Simulation summary

When the Al0.0625Ga0.9375As0.375P0.625/In0.0625Al0.375Ga0.5625As0.125P0.875 interface (substrate: GaAs(001)) is calculated with HSE06 + spin-orbit coupling, the conduction band discontinuity ΔEc (positive if higher in In0.0625Al0.375Ga0.5625As0.125P0.875) is -0.150 eV, the valence band discontinuity ΔEv (positive if higher in Al0.0625Ga0.9375As0.375P0.625) is 0.288 eV, the computed bandgap of Al0.0625Ga0.9375As0.375P0.625 is 1.71 eV and the computed bandgap of In0.0625Al0.375Ga0.5625As0.125P0.875 is 1.84 eV.
We ran r2SCAN+rVV10 on a film of hexagonal Ti2AlC(0001) on orthorhombic YFeO3(110) and found that its shortest distance across the interface is 1.94 Å.
We ran r2SCAN+rVV10 with HSE06 band edges on 1L BiOCl/PdTe2 (remark: this method failed a lab check: a barrier's change between two contacts, against spectra) and found that its p-type SBH is 3.42 eV.
We ran r2SCAN+rVV10 with HSE06 band edges on P4/mbm RbAlF4(100) on P63/mmc MoTe2(0001) and found that its valence band discontinuity ΔEv (positive if higher in RbAlF4) is -4.93 eV and its conduction band discontinuity ΔEc (positive if higher in RbAlF4) is 3.52 eV.
We ran HSE06 + spin-orbit coupling on the In0.375Ga0.625As0.25Sb0.75/AlSb interface (substrate: AlSb(001)) and found that its conduction band discontinuity ΔEc (positive if higher in AlSb) is 0.916 eV, its valence band discontinuity ΔEv (positive if higher in In0.375Ga0.625As0.25Sb0.75) is 0.387 eV, its computed bandgap of In0.375Ga0.625As0.25Sb0.75 is 0.240 eV and its computed bandgap of AlSb is 1.54 eV.
When the Yb3Si5/CdZnTe2(110) interface is calculated with r2SCAN with HSE06 band edges (remark: this method failed a lab check: a barrier's change between two contacts on one III–V crystal; this method failed a lab check: a barrier's change between two nitrides or other such compounds on Si or Ge), the n-type SBH is 0.275 eV and the p-type SBH is 1.20 eV.
When a cubic SrTiO3(100)/orthorhombic Sr2Ta2O7(010) heterostructure, lattice match 2 is calculated with r2SCAN+rVV10 with HSE06 band edges, the valence band discontinuity ΔEv (positive if higher in SrTiO3) is 1.02 eV and the conduction band discontinuity ΔEc (positive if higher in SrTiO3) is 0.00110 eV.
We ran r2SCAN+rVV10 on a film of hexagonal Nb3Se4(10-10) on cubic AlAs(110) (remark: this method failed a lab check: work of separation) and found that its work of separation W_sep is 0.941 J/m2.
We ran r2SCAN+rVV10 with HSE06 band edges on a tetragonal SrMoO4(001)/cubic BaO(100) heterostructure and found that its valence band discontinuity ΔEv (positive if higher in SrMoO4) is -2.55 eV and its conduction band discontinuity ΔEc (positive if higher in SrMoO4) is -0.590 eV.
When a trigonal BaMg2Sb2(0001)/tetragonal Sm2O2Te(103) heterostructure, lattice match 2 is calculated with r2SCAN+rVV10 with HSE06 band edges (remark: 4f levels left out), the valence band discontinuity ΔEv (positive if higher in BaMg2Sb2) is 0.558 eV and the conduction band discontinuity ΔEc (positive if higher in BaMg2Sb2) is -0.301 eV.
Experiment gives the interface of Ge with Si a valence band offset of 0.17 eV (in size, disordered overlayer deposited at room temperature, same for both growth sequences). Experiment gives the interface of Si with Ge a conduction band offset of 0.05 eV (in size, (001) face, Ge deposited by CVD on (001) Si, probably not pseudomorphic, reverse-bias capacitance). When the Ge/Si interface (substrate: Si0.90625Ge0.09375(001)) is calculated with HSE06 + spin-orbit coupling, the conduction band discontinuity ΔEc (positive if higher in Si) is -0.450 eV, the valence band discontinuity ΔEv (positive if higher in Ge) is 1.01 eV, the computed bandgap of Ge is 0.504 eV and the computed bandgap of Si is 1.07 eV.
When orthorhombic CuTe(001)/orthorhombic CsCuO(110) is calculated with r2SCAN+rVV10 with HSE06 band edges (remark: this method failed a lab check: a barrier's change between two metals on one substrate), the n-type SBH is 1.54 eV and the p-type SBH is 0.645 eV.